r²SCAN run on Ag4Mg5 (I4/mmm) finished: Vzz(Ag) = -2.64 ×10²¹ V/m², ηQ(Ag) = 0.23
r²SCAN run on SrAgInSn2 (I-4m2) finished: Fermi-level density of states g(EF) in the presence of SOC = 0.27 per eV per atom
r²SCAN run on Hf6CoGe2 (P-62m) finished: bulk modulus B0 = 139 GPa
r²SCAN run on Ti4GeC2As (P-6m2) finished: E_f = -0.95 eV atom⁻¹
r2SCAN+rVV10 run on PtKRbP2 (Cmcm) finished: average Bader charge of Rb = 0.76 e, average Bader charge of K = 0.79 e, average Bader charge of Pt = -0.46 e, average Bader charge of P = -0.55 e
r²SCAN run on BaCuMg2Se4 (Cmcm) finished: Vzz(Ba) = -2.03 ×10²¹ V/m², ηQ(Ba) = 0.17, Ba quadrupolar coupling constant CQ (absolute value) = 11.6 MHz, Ba NQR frequency ν_NQR (highest line) = 5.83 MHz, Vzz(Cu) = 2.71 ×10²¹ V/m², ηQ(Cu) = 0.92
r2SCAN shifted to the HSE06 gap+SOC run on Ti3ScBi3O12 (Pc) finished: RI at 589 nm (34° from the c axis) = 2.41, refractive index for 589 nm light polarised at an angle of 26° to the a-axis = 2.44, refractive index at 589 nm for light polarized along b = 2.47
r²SCAN run on Zn2LaBa (P4/mmm) (remark: metallic, and in good metals electrons carry most of the heat) finished: bulk/shear modulus ratio = 1.60, longitudinal sound velocity vL = 3.32 km/s, transverse sound velocity = 1.94 km/s, Debye velocity = 2.15 km/s, θD = 206 K, minimum lattice thermal conductivity κ_min = 0.42 W/(m K)
r²SCAN run on La2TiIr4Ga3 (P-4m2) finished: C11 = 199 GPa, C12 = 101 GPa, C13 = 118 GPa, C33 = 202 GPa, C44 = 28.9 GPa, C66 = 52.5 GPa
r²SCAN run on AlCrFe2 (P4mm) finished: DOS(EF) = 0.43 per eV per atom
r²SCAN run on GaVIr2 (I4/mmm) finished: absorptive part of the interband relative permittivity at 3 eV = 32, absorptive part of the interband relative permittivity at 5 eV = 9.8
r²SCAN run on RuLaGe2 (P21/m) finished: C46 = -2.8 GPa
r2SCAN+rVV10 run on TbNdTl2Se4 (P2/m) finished: electron DOS mass mde = 1.2 m_0, effective density of states at the conduction band edge at room temperature = 3.4e+19 per cm³, spacing of the two lowest CBs = 0.10 eV, mh = 0.28 m_0, hole density-of-states effective mass = 0.29 m_0, effective density of states in the valence band at room temperature = 4e+18 per cm³
r²SCAN run on SnMg2SrSi (I4mm) finished: NN Sn–Si separation = 2.68 Å, NN Mg–Si separation = 2.74 Å, NN Sr–Sn separation = 3.52 Å
r2SCAN+rVV10 run on Ra2AsCl (R-3m) finished: atomic volume = 39.2 Å³/atom
HSE run on SnCa3I8 (R-3m) finished: calculated smallest direct gap = 2.85 eV, calculated band gap with SOC = 2.50 eV, calculated spin-orbit-corrected direct band-gap energy = 2.61 eV